Calculated properties

1. TaSi2(10-12) surface [P6422], outer planes as cut: Si/TaSi/Ta/TaSi at depths of 0.0/0.4/0.8/1.3 Å: RPBE//rev-vdW-DF2 (remark: not checked against measurements) surface energy (at mid-range chemical potentials) 2.37 J/m2
2. a free-standing (100) film of 8 cation layers cut from tetragonal (P42/nmc) HfO2, indexed on a 3.6 × 3.6 × 5.2 Å cell, with 1 NH3 taken up on each face per 37 Å² cell: one-shot HSE06 on r2SCAN+rVV10 orbitals and geometries (remark: not checked against measurements; it may have no barrier to the lower form; only metastable) surface energy (mean of both faces, relative to the crystal and free NH3 at 0 K) 0.93 J/m2, energy above the monoclinic bulk (space group P21/c), with NH3 referenced to the free molecule at 0 K 421.9 meV per cation
3. gas-phase reaction e + GaBrI → GaI + Br⁺ + 2e: CCSD(T)//ωB97X-D3(BJ) (remark: not checked against measurements) reaction threshold energy from thermochemistry at 0 K 13.27 eV
4. amorphous In-Ga-Zn oxide (In:Ga:Zn = 2:1:1), O atom (bonded to 3 In and 1 Ga; 3.28 Å from the defect) at an O vacancy (charge 0; the missing O was bonded to 3 In; nearest metals In at 1.7 Å, In at 1.9 Å, In at 2.3 Å, In at 3.1 Å and Ga at 3.3 Å): LAK on r2SCAN geometries (remark: such values missed their lab check; a learned potential made the glass) ¹⁷O C_Q -1.94 MHz
5. indium zinc oxide (amorphous, 1 In per 5 Zn), O atom (neighbours Zn at 1.98 Å (which has 3 O), Zn at 2.01 Å (4 O), In at 2.11 Å (4 O), Zn at 2.14 Å (5 O); 2.71 Å from the defect) at an O vacancy (charge +1; the missing O was bonded to 1 In and 4 Zn; nearest metals Zn at 2.0 Å, Zn at 2.0 Å, Zn at 2.0 Å, In at 2.5 Å and Zn at 2.7 Å): LAK on r2SCAN geometries (remark: not checked against measurements; a learned potential made the glass; it may ionize in a larger cell; this form is never the stable one in HSE06) ¹⁷O isotropic hyperfine coupling constant -20.8 MHz, ¹⁷O hyperfine tensor eigenvalue closest to zero -13.9 MHz, ¹⁷O HFC tensor principal value of intermediate magnitude -14.1 MHz, ¹⁷O hyperfine principal value (largest in magnitude) -34.3 MHz
6. H2S adsorbed on the α-cristobalite SiO2 (101) surface (4.9 single silanols nm⁻²), coverage 0.61 per nm², intact: ωB97M-V//r2SCAN+rVV10 (remark: the same calculation in r2SCAN+rVV10 missed its lab check) electronic adsorption energy ΔE_ads, exothermic negative -0.37 eV
7. gaseous Si(OH)3(OCH2CH3): ωB97X-D3(BJ) total dipole moment 0.39 D
8. aqueous Si–O cleavage intermediate of Si(OH)2F-OSi(OH)3 (cluster model for SiO2) with H2PO4⁻ as the attacking species, 3 further explicit waters, etchant at 1 mol/L, associative path; at this point: adduct: B3LYP-D4/C-PCM Si-O bond distance (bond to the leaving group) 1.655 Å
9. amorphous InGaZnO4 of low density (5.24 g/cm³), Zn atom (bonded to 3 O and 1 H; to 4 O without the defect; 1.78 Å from the defect) at interstitial H (charge -1; as H on metal; nearest metals Zn at 1.7 Å, Zn at 1.8 Å, Zn at 3.5 Å, Ga at 3.6 Å and In at 3.7 Å): r²SCAN (remark: such values missed their lab check; a learned potential made the glass; usually not the lowest form at this charge; includes a lasting rearrangement of the glass) C_Q(⁶⁷Zn) 26.6 MHz, quadrupolar asymmetry 0.42
10. H-terminated In0.25Ga0.75N(0001) apart from the reaction site, reaction CH3* + H* → CH4(g) (recombinative desorption) at two neighbouring top atoms (Ga-CH3 and Ga-H), H on three top atoms in four, 1.11 nm² cell: r2SCAN+rVV10 (remark: not checked against measurements; one random arrangement of the alloy) reaction energy to the separated products 2.07 eV, energy of reaction to the adsorbed products (desorption not included) 1.81 eV, product desorption energy 0.26 eV
11. gas-phase dissociative electron attachment e⁻ + ScCp2 → ScCp⁻ + Cp: B2GP-PLYP-D3(BJ)//ωB97X-D3(BJ) (remark: not checked against measurements) reaction threshold energy from thermochemistry at 0 K 4.03 eV
12. hydroxylated monoclinic ZrO2(-111) facet bearing 4.5 bridging OH groups per square nanometer, tricarbonyl(trimethylenemethane)ruthenium adsorbed on a full inhibitor layer of aniline (bound by aniline + OH* → C6H6N* + H2O; 2.3 per nm²), 1.33 nm² cell: transition-state theory on r2SCAN+rVV10 (remark: not checked against measurements; with estimated vibrations) Arrhenius desorption activation energy of the intact molecule at 250 °C 0.85 eV, log10 of the desorption prefactor of the molecularly adsorbed species in s⁻¹ at 250 °C 17.4, 150 °C rate constant for desorption as the intact molecule, as log10(k/s⁻¹) 7.3, 250 °C rate constant for desorption as the intact molecule, as log10(k/s⁻¹) 9.2, 350 °C rate constant for desorption as the intact molecule, as log10(k/s⁻¹) 10.5
13. Al3Sc [Pm-3m], Ni on Sc's site at the superlattice intrinsic stacking fault on (111), with a shift of 1/3[-1-12]: RPBE on r2SCAN geometries (remark: not checked against measurements; the reference site may not be converged; a lower structure may be missing) segregation energy at the site closest to the fault plane (negative = bound) -0.388 eV
14. sinoite (Si2N2O), O-vacancy pair (O_N–v_N), charge -1, spin 1/2, about C1 symmetry, nucleus: N with 3 Si at 1.71 to 1.80 Å, 3.77 Å from the atom with the most spin: HSE06 principal component of A(¹⁴N) with the smallest absolute value 29.9 MHz, principal component of A(¹⁴N) with the second-largest magnitude 30.2 MHz, A(¹⁴N) principal value (largest in magnitude) 35.9 MHz, core-polarization contribution to the ¹⁴N isotropic hyperfine coupling constant -1.21 MHz
15. indium zinc oxide (amorphous, 1 In per 3 Zn), O atom (bonded to 2 In and 2 Zn; to 3 In and 2 Zn without the defect; 2.84 Å from the defect) at an O vacancy holding one H (charge -1; as H on metal; the missing O was bonded to 1 In and 3 Zn; nearest metals Zn at 2.0 Å, Zn at 2.1 Å, Zn at 2.4 Å, In at 2.5 Å and Zn at 3.1 Å): r²SCAN (remark: such values missed their lab check; a learned potential made the glass; it may ionize in a larger cell; metals trap two of the electrons, and in HSE06 such forms are almost never as stable as charge +1; includes a lasting rearrangement of the glass) ¹⁷O C_Q 1.59 MHz, quadrupolar asymmetry 0.39
16. gallium zinc oxide (amorphous, 1 Ga per 5 Zn), O vacancy (charge +1; the missing O was bonded to 1 Ga and 3 Zn; nearest metals Ga at 1.7 Å, Zn at 1.8 Å, Zn at 2.8 Å, Zn at 2.8 Å and Zn at 3.1 Å): r²SCAN (remark: not checked against measurements; a learned potential made the glass; this form is never the stable one in HSE06) root-mean-square width of the entire electron spin resonance spectrum arising from indium, gallium and hydrogen hyperfine interactions 54.3 mT, standard deviation of the complete electron paramagnetic resonance line shape from hyperfine coupling to all indium, gallium and hydrogen nuclei but the single largest contributor 0.4 mT, spin participation ratio (as a fraction of a cell of about 150 atoms) 0.057